Simulation summary

Task: estimate the rev-vdW-DF2 result for the reaction CCO* → CO* + C* on Ru(0001) (remark: not checked against measurements).
Answer: reaction energy (each species adsorbed separately) -0.63 eV

Q: What does r2SCAN+rVV10//rev-vdW-DF2 give for the elementary step MoF3* + * → MoF2* + F* on Mo(111) (remark: this method puts whole depositions too far uphill)?
A: The reaction energy (each species adsorbed separately) is 0.08 eV.